At the dielectric-dependent PBE0 level, a film of amorphous Zr0.8Al0.2O1.38N0.35 on GaN (remark: a learned potential made the glass) shows a calculated Eg (insulator) of 4.418 eV.

At the r²SCAN+rVV10 level, I-42m V3S(110) on Pm-3m RuAl(100) shows a separation work of 4.75 J m⁻², a minimum atom–atom distance between film and substrate of 2.15 Å and a contact potential difference Φ(V3S) − Φ(RuAl) of -1.04 eV.